Simulation summary

CoNiFeCu (space group Pmm2) by DFT (PBEsol) → density of states within about 0.2 eV of the Fermi level 0.784 states/eV per atom, spin polarisation near the Fermi level -55.53 %, largest spin moment on one atom 2.534 μB
CaPdCuGa2 (space group I-4m2, #119), at 2.5 GPa by DFT (r2SCAN) → density of states within about 0.2 eV of the Fermi level 0.449 states/eV per atom
Y2OsPt3Si4 (space group P-4m2) by vdW-DF-C09 → density of states within about 0.2 eV of the Fermi level 0.322 states/eV per atom
Au5Cu3 (space group P4/mmm, #123) by HSEsol → density of states within about 0.2 eV of the Fermi level 0.193 states/eV per atom
La4MoSbSe2 (space group P2/m) by AM05 → density of states within about 0.2 eV of the Fermi level 0.675 states/eV per atom, spin polarisation near the Fermi level -62.90 %, largest spin moment on one atom 0.817 μB
ScAg2Zn (space group Fm-3m) by DFT (r2SCAN) → density of states within about 0.2 eV of the Fermi level 0.583 states/eV per atom, mean Fermi velocity 5.543 10⁵ m/s, shear modulus (Hill average) 22.58 GPa, Young's modulus (Hill average) 62.90 GPa, elastic constant C11 109.2 GPa, elastic constant C12 92.44 GPa
MnIr2Al4 (space group R-3m) by SOGGA → density of states within about 0.2 eV of the Fermi level 0.319 states/eV per atom, spin polarisation near the Fermi level -18.60 %, largest spin moment on one atom 3.002 μB
MoP2 (space group Cmc2_1, #36), -0.75% uniaxial strain along [100] by r²SCAN+D3(BJ) → density of states within about 0.2 eV of the Fermi level 0.150 states/eV per atom, energy relative to the unstrained cell 0.697 meV/atom, uniaxial stress, positive in tension -2.149 GPa
Ba2Mn2Rh2As3P (space group C2, #5), at 4.5 GPa by r²SCAN+rVV10 → density of states within about 0.2 eV of the Fermi level 0.519 states/eV per atom
Ir3Se2Te4 (space group C2/m, #12), +1.5% uniaxial strain along [100] by hybrid DFT (HSE06) → density of states within about 0.2 eV of the Fermi level 0.147 states/eV per atom
alpha′-Ag3In, +3.6% uniaxial strain along [111], other dimensions held by DFT (r2SCAN) → density of states within about 0.2 eV of the Fermi level 0.294 states/eV per atom, mean Fermi velocity 12.68 10⁵ m/s, energy relative to the unstrained cell 9.507 meV/atom, uniaxial stress, positive in tension 4.204 GPa
Ti2VS2Se4 (space group P3m1) by r²SCAN+D3(BJ) → density of states within about 0.2 eV of the Fermi level 0.129 states/eV per atom, spin polarisation near the Fermi level 49.36 %, largest spin moment on one atom 1.198 μB